r2SCAN+U run on monoclinic barium cobalt titanium oxide Ba2CoTiO6 [C2/m] finished: largest spin magnetic moment in an atom-centered sphere = 3.00 Bohr magnetons
r2SCAN+U run on tetragonal barium iron fluoride Ba5Fe3F19 [I4/m] finished: dE_g/dP = -74.5 meV/GPa, calculated bandgap volume deformation potential αV = 3.99 eV, calculated derivative of the smallest direct gap with respect to ln V = 4.01 eV, d(log moment)/d(log volume) = 0.01, incompressibility K = 53.5 GPa
r2SCAN+rVV10 run on monoclinic La6BiAs2Te3 [C2/m] finished: occupied Te 5s band center relative to the Fermi level = -11.97 eV, occupation n_5p per Te atom = 4.4, occupied Te 5p band center relative to the Fermi level = -3.71 eV
r2SCAN+U run on ZnFe(PO4)2 [P21/m] finished: saturation magnetization = 0.34 T, DOS spin polarization at EF = 99 %
DFT (r2SCAN) run on Mg5Zn4Al4 [I4/m] finished: minimum zinc–aluminum bond distance d_min = 2.59 angstrom, minimum magnesium–zinc bond distance d_min = 2.73 angstrom
r2SCAN+rVV10 shifted to the HSE06 gap run on monoclinic cesium sodium yttrium chloride CsNaYCl5 [C2/c] finished: index of refraction at 589 nm for light polarized 13° from the c-axis = 1.63, 589 nm refractive index along an indicatrix axis inclined at 29° to a = 1.65, b-axis refractive index at 589 nm = 1.65
r2SCAN+U+rVV10 run on K2HgMnCl6 [P-1] finished: magnetization M = 0.00 μB/atom
r2SCAN shifted to the HSE06 gap run on tetragonal calcium neptunium nitride Ca3NpN4 [I4/mmm] finished: calculated blueshift of the absorption onset from the bandgap = 0.42 eV, E_onset (direct absorption, α = 10/μm) = 3.30 eV, α_direct at λ = 589 nm = 0.00 per μm, ideal solar cell efficiency for a 0.5 μm thick absorber with direct absorption only = 3.6 %
r2SCAN+U shifted to the HSE06 gap run on C-type VP3O9 [Cc] finished: zero-frequency electronic refractive index = 1.64, electronic contribution to the dielectric constant = 2.69, index of refraction n for 589 nm light = 1.66, long-wavelength refractive-index anisotropy = 0.020, double refraction for 589 nm light = 0.023, νd = 51
DFT (r2SCAN) run on orthorhombic Ca-Pd-Zn compound Ca2Pd5Zn5 [Pmmm] finished: energy width ΔE of the hyperbolic window = 0.00 eV, mean imaginary dielectric constant ε₂ due to interband transitions at wavelengths of 800 to 2500 nm = 38
DFT (r2SCAN) run on monoclinic potassium lanthanum ruthenium oxide KLa2RuO6 [P21/c] finished: occupation n_3p per K atom = 5.9, normalized first moment of the occupied K 3p projected density of states about the VBM = -12.14 eV, occupation n_5d per La atom = 1.1, normalized first moment of the occupied La 5d projected density of states about the VBM = -2.77 eV, occupation n_4f per La atom = 0.2, normalized first moment of the occupied La 4f projected density of states about the VBM = -1.86 eV
r2SCAN+rVV10 run on orthorhombic TiAt2Br [Amm2] finished: formation enthalpy = -0.92 eV/atom
DFT (r2SCAN) run on tetragonal ErNi2B2C [I4/mmm] finished: B0 = 201 GPa
r2SCAN+rVV10 run on rhombohedral rubidium yttrium scandium telluride Rb4Y3ScTe8 [R-3m] finished: minimum scandium–tellurium bond distance d_min = 3.00 angstrom, minimum yttrium–tellurium bond distance d_min = 3.09 angstrom, minimum rubidium–tellurium bond distance d_min = 3.58 angstrom
GW (G0W0@r2SCAN) run on dolomite-type MnSn(BO3)2 finished: calculated direct gap Eg^dir = 4.82 eV, calculated band gap with SOC = 4.83 eV, VBM quasiparticle weight Z = 0.77, QP renormalization factor Z_CBM = 0.83
r2SCAN+rVV10 run on C7H6Br2N4Zn [P21/c] finished: electron effective mass = 16.00 mₑ